We ran DFT (PBEsol) on rutile (TiO2) (under biaxial strain of +0.5% in the (001) plane) and found that its strain energy is 0.462 meV atom⁻¹ and its half-trace of the in-plane stress tensor (compression negative) is 1.804 GPa. When platinum nickel germanide (PtNiGe2) in Pmn21, #31 (under biaxial strain of +0.5% in the (001) plane) is calculated with PET-OMat-S (machine-learned potential), the strain energy is 0.396 meV atom⁻¹ and the half-trace of the in-plane stress tensor (compression negative) is 0.801 GPa. We ran PET-OMat-S+D3(BJ) (machine-learned potential) on W3MoS2Se6 in P3m1, #156 (uniaxial [11-20] strain of +2.4%) and found that its strain energy is 5.922 meV atom⁻¹ and its uniaxial tensile stress (negative in compression) is 4.013 GPa. We ran DFT (PBEsol) on strontiofluorite (SrF2) (under biaxial strain of -0.75% in the (001) plane) and found that its strain energy is 1.016 meV atom⁻¹ and its half-trace of the in-plane stress tensor (compression negative) is -1.048 GPa. We ran rigid-ion Morse (force field) on rock salt ZnO (under biaxial strain of +1.5% in the (001) plane) and found that its strain energy is 4.178 meV atom⁻¹ and its half-trace of the in-plane stress tensor (compression negative) is 4.717 GPa. When wurtzite GaAs in P63mc, #186 ((10-10)-plane biaxial strain: +2%, cell clamped out of plane) is calculated with GFN1-xTB (tight binding), the strain energy is 7.749 meV atom⁻¹ and the half-trace of the in-plane stress tensor (compression negative) is 2.457 GPa. When C49 TiSi2 in Cmcm, #63 (under biaxial strain of +0.75% in the (001) plane) is calculated with PET-OMat-S (machine-learned potential), the strain energy is 1.128 meV atom⁻¹ and the half-trace of the in-plane stress tensor (compression negative) is 1.657 GPa. When potassium magnesium hydride (K2MgH4) in I4/mmm, #139 (under biaxial strain of +3.6% in the (001) plane) is calculated with SevenNet-0 (machine-learned potential), the strain energy is 6.842 meV atom⁻¹ and the half-trace of the in-plane stress tensor (compression negative) is 1.734 GPa. We ran DFT (PBEsol) on lithium hydride (LiH) in Fm-3m, #225 (uniaxial [111] strain of -0.8%) and found that its strain energy is 0.253 meV atom⁻¹ and its uniaxial tensile stress (negative in compression) is -0.812 GPa. We ran DFT (PBEsol) on CdSeO3 in Pnma (+2.25% shear strain between [010] and [100]) and found that its strain energy is 0.422 meV atom⁻¹ and its σ_shear is 0.429 GPa. When MgCu2-type ZrZn2 (uniaxial [001] strain of -2%) is calculated with PET-OMat-S (machine-learned potential), the strain energy is 3.105 meV atom⁻¹ and the uniaxial tensile stress (negative in compression) is -2.951 GPa. When Ga4PAs3 in Amm2 (+3% biaxial strain in the (001) plane, other dimensions held) is calculated with DFT (PBEsol), the strain energy is 19.21 meV atom⁻¹ and the half-trace of the in-plane stress tensor (compression negative) is 4.365 GPa. When a sheet of MoSTe (-1% biaxial strain in its plane) is calculated with Stillinger-Weber (force field), the strain energy is 2.094 meV atom⁻¹ and the average in-plane stress (tensile positive) is -1.046 N/m. When KInClBr in P4mm, #99 ((100)-plane biaxial strain: +2%, cell clamped out of plane) is calculated with MACE-MPA-0 (machine-learned potential), the strain energy is 2.427 meV atom⁻¹ and the half-trace of the in-plane stress tensor (compression negative) is 0.563 GPa. When Cd2Zn3S5 in R3m (+3.6% biaxial strain in the (0001) plane) is calculated with Stillinger-Weber (force field), the strain energy is 26.18 meV atom⁻¹ and the half-trace of the in-plane stress tensor (compression negative) is 5.055 GPa. We ran PET-OMAD-S (machine-learned potential) on tin silicide (SnSi3) in P3m1, #156 (uniaxial [11-20] strain of +1.6%) and found that its strain energy is 1.653 meV atom⁻¹ and its uniaxial tensile stress (negative in compression) is 1.438 GPa. We ran SevenNet-0 (machine-learned potential) on intermetallic Fe2PtNi in Pmmm, #47 (under biaxial strain of +2% in the (001) plane) and found that its strain energy is 6.359 meV atom⁻¹ and its half-trace of the in-plane stress tensor (compression negative) is 4.110 GPa. We ran PW91 on wurtzite GaSb in P63mc (-0.5% uniaxial strain along [11-20]) and found that its strain energy is 0.165 meV atom⁻¹ and its uniaxial tensile stress (negative in compression) is -0.362 GPa. When titanium vanadium carbide (TiVC2) in R-3m, #166 (shear strain of +2.25% between the [1-100] and [0001] directions) is calculated with GFN1-xTB (tight binding), the strain energy is 1.812 meV atom⁻¹ and the σ_shear is 2.891 GPa. When PbSi2Ge3 in P3m1, #156 (under biaxial strain of +0.75% in the (0001) plane) is calculated with MACE-MPA-0 (machine-learned potential), the strain energy is 0.863 meV atom⁻¹ and the half-trace of the in-plane stress tensor (compression negative) is 0.745 GPa. When LuBa2Cu3O6 in P4/mmm (+2% biaxial strain in the (110) plane, other dimensions held) is calculated with PET-OMat-S (machine-learned potential), the strain energy is 7.351 meV atom⁻¹ and the half-trace of the in-plane stress tensor (compression negative) is 3.735 GPa. We ran DFT (PBEsol) on tin silicide (SnSi) in F-43m, #216 ((111)-plane biaxial strain: -4.5%, cell clamped out of plane) and found that its strain energy is 59.23 meV atom⁻¹ and its half-trace of the in-plane stress tensor (compression negative) is -8.606 GPa. When lanthanum lutetium aluminum oxide (La2LuAlO6) in C2/m, #12 (uniaxial [001] strain of +1.6%) is calculated with MACE-MPA-0+D3(BJ) (machine-learned potential), the strain energy is 2.646 meV atom⁻¹ and the uniaxial tensile stress (negative in compression) is 4.235 GPa. When SiGe7 in P3m1, #156 (uniaxial [0001] strain of -3%) is calculated with Tersoff (force field), the strain energy is 10.14 meV atom⁻¹ and the uniaxial tensile stress (negative in compression) is -4.880 GPa.